Zr2Co3Ni (R-3m), +0.75% biaxial strain in the (10-10) plane / HSE06 / computed VBM–CBM gap: 0.0 eV
RbCdCl2Br (P4/mmm), +2% uniaxial strain along [001], other dimensions held / EV93 / computed VBM–CBM gap: 2.0 eV
OsTeSe (P2/m) / r2SCAN / computed VBM–CBM gap: 0.0 eV
Y2CoNi4Si3 (P-4m2), -2% uniaxial strain along [100] / PBEsol / computed VBM–CBM gap: 0.0 eV